Formula; System; Functional; Remark; ¹⁷O C_Q [MHz]
amorphous ternary oxide containing gallium and zinc in a mole ratio of 1 to 1; O atom (bonded to 1 Ga and 2 Zn at 1.80 to 1.96 Å) (the lower in coupling of 2 such), defect-free, quenched sample 7; HSE06 on r2SCAN geometries; "such values missed their lab check; a learned potential made the glass; the sign means little, as η is near 1"; 4.37